r2SCAN run on ScRuNiZn (F-43m), (110) surface, 4.3 Å film finished: work function = 3.46 eV
r2SCAN run on ordered In₀.₅Ga₀.₅P (R3m), P_In⁰ defect (site 1 of 4), supercell size: 48 atoms finished: mean outward shift of the defect site's first shell of neighbours = -0.079 Å, largest shift of a host atom = 0.195 Å
PBEsol run on Pt₃CuAl₂(110) (P4/mmm), 8.0 Å thick film finished: surface energy = 1.79 J/m²
PBEsol+D3(BJ) run on SrCaAuAg, (110)-oriented film, ca. 8 Å thick, outermost silver exchanged for mercury finished: work function = 2.90 eV
r2SCAN+SOC run on Ti₅Ta₂Nb (Fmm2) finished: density of states within about 0.4 eV of the Fermi level = 1.260 states/eV per atom
HSE06 run on ordered W₀.₂Mo₀.₈N (P6̄m2), Va_Mo⁰ defect (site 1 of 2), supercell size: 40 atoms (remark: doubtful: the cells may differ in a second way, such as a distortion that only some of them made, so their differences needn't come from the stated change) finished: density of states within about 0.4 eV of the Fermi level = 0.331 states/eV per atom
MVS run on SrAu₂SnSe₄ (I222) finished: mean electron mass = 0.52 electron masses
r2SCAN run on Ta₂Nb₅(0001) (R3̄m), 19.9 Å thick film finished: density of states within about 0.2 eV of the Fermi level = 1.240 states/eV per atom
HSE06 run on LuSb₂O₄Cl (P4/mmm), N_O defect, substitution level 1/16 (remark: doubtful) finished: net spin moment of the cell = 0.250 μB, largest spin moment on one atom = 0.072 μB
PET-OMat-S (machine-learned potential) run on Pt₅Pd₂Zn (I4/mmm), Au_Pt defect (next to 8 Pt and 4 Zn), substitution level 1/25 finished: substitution energy = 0.47 eV
r2SCAN run on W₃Pt₁₁ (Pm), Va_W⁰ defect (site 2 of 2), Pt-rich limit, 28-atom supercell finished: defect formation energy = 0.89 eV
HSE06 run on HgAl₂Te₂Se₂ (P1) finished: calculated band gap = 1.97 eV
EAM (force field) run on TiMo₈ (I4/mmm) finished: shear modulus (Hill average) = 113.2 GPa, Young's modulus (Hill average) = 293.4 GPa, elastic constant C11 = 392.4 GPa, elastic constant C12 = 161.9 GPa, elastic constant C13 = 158.8 GPa, elastic constant C33 = 408.9 GPa
r2SCAN run on Ti₂Al₃ (Fmmm) finished: lattice constant a = 4.019 Å, lattice constant b = 4.020 Å, lattice constant c = 19.85 Å, density = 3.659 g/cm³, mean distance to the nearest neighbour = 2.801 Å, mean distance from Ti to its 12 nearest neighbours = 2.826 Å
WC run on ZrTaW₁₄ (Cmmm), Va_W⁰ defect (site 6 of 6), 32 atoms per supercell, pure elements as reference (remark: doubtful: it includes the strain energy of another functional's geometry) finished: defect formation energy = 3.81 eV
LDA run on RbGaSbH(112̄0) (P3m1), 10.9 Å thick film finished: calculated band gap = 1.38 eV